Calculations on N_O-H_i in alpha-quartz germanium dioxide (space group #152) (charge +1, spin 1/2, about C1 symmetry, nucleus: O with 2 Ge at 1.74 to 1.75 Å, 3.27 Å from the atom with the most spin) with DD-PBE0 on HSE06 geometries yield a ¹⁷O Fermi contact term of -3.33 MHz, a ¹⁷O anisotropic HFCC A_aniso (A∥ = A_iso + 2A_aniso) of -1.32 MHz, an eQV_zz/h at the ¹⁷O nucleus of -7.34 MHz and a Voronoi spin population of the atom of 0.007 electrons.